At the PBE0@PBE level, monoclinic BiBr₃ (space group P2₁/c) (-0.5% uniaxial strain along [010]) shows a theoretical band gap of 4.13 eV.